gaseous Al(NCO)2, name: bis(isocyanato)aluminium by ωB97M-V//ωB97X-D3(BJ) -> Al 3s share of the extra electron's orbital in the relaxed anion 56 %, Al 3p share of the extra electron's orbital in the relaxed anion 24 %, N 2p share of the extra electron's orbital in the relaxed anion 6 %, share of the extra electron's orbital in the relaxed anion that lies outside the free atoms' occupied shells 4 %, root-mean-square radius of the extra electron's orbital in the relaxed anion 2.0 Å
gaseous AlF2(NH2), name: amidodifluoroaluminium by ωB97M-V//ωB97X-D3(BJ) -> Al 3s share of the extra electron's orbital in the relaxed anion 36 %, Al 3p share of the extra electron's orbital in the relaxed anion 27 %, N 2p share of the extra electron's orbital in the relaxed anion 9 %, F 2p share of the extra electron's orbital in the relaxed anion 6 %, share of the extra electron's orbital in the relaxed anion that lies outside the free atoms' occupied shells 18 %, root-mean-square radius of the extra electron's orbital in the relaxed anion 2.3 Å
gaseous AlBr2I, name: dibromoiodoaluminium by ωB97M-V//ωB97X-D3(BJ) -> Al 3s share of the extra electron's orbital in the relaxed anion 35 %, Al 3p share of the extra electron's orbital in the relaxed anion 25 %, Br 4p share of the extra electron's orbital in the relaxed anion 19 %, I 5p share of the extra electron's orbital in the relaxed anion 13 %, share of the extra electron's orbital in the relaxed anion that lies outside the free atoms' occupied shells 8 %, root-mean-square radius of the extra electron's orbital in the relaxed anion 2.3 Å
gaseous AlCl(SMe), name: chloro(methanethiolato)aluminium by ωB97M-V//ωB97X-D3(BJ) -> Al 3s share of the extra electron's orbital in the relaxed anion 45 %, Al 3p share of the extra electron's orbital in the relaxed anion 22 %, S 3p share of the extra electron's orbital in the relaxed anion 18 %, Cl 3p share of the extra electron's orbital in the relaxed anion 8 %, share of the extra electron's orbital in the relaxed anion that lies outside the free atoms' occupied shells 6 %, root-mean-square radius of the extra electron's orbital in the relaxed anion 2.1 Å
gaseous AlCl2(NH2), name: amidodichloroaluminium by ωB97M-V//ωB97X-D3(BJ) -> Al 3s share of the extra electron's orbital in the relaxed anion 35 %, Al 3p share of the extra electron's orbital in the relaxed anion 30 %, Cl 3p share of the extra electron's orbital in the relaxed anion 15 %, share of the extra electron's orbital in the relaxed anion that lies outside the free atoms' occupied shells 11 %, root-mean-square radius of the extra electron's orbital in the relaxed anion 2.1 Å